Calculated properties

Formula	Case	Functional	Remark	Vacuum potential energy step change from the unmodified surface, relative to the deep-slab potential [eV]
silicon (111) surface, initially bare with a (2×2) adatom and rest-atom structure, with 1.3 × 10¹⁴ Br atoms/cm² adsorbed	1.53 nm² surface cell	HSE06//r²SCAN+rVV10	r2SCAN+rVV10 missed its lab check on level shifts	0.19